Calculated properties

Crystal  Symmetry  System  Method  Result
PdV7  Im-3m  spin-orbit: if heavy  DFT-r2SCAN  r2SCAN resistivity of a square wire of width 8 nm at 300 K, including any spin-orbit correction 46.0 micro-ohm cm
In5Mg7(061)  Cmmm  -  DFT-r2SCAN  γ_surf 0.5 J m⁻²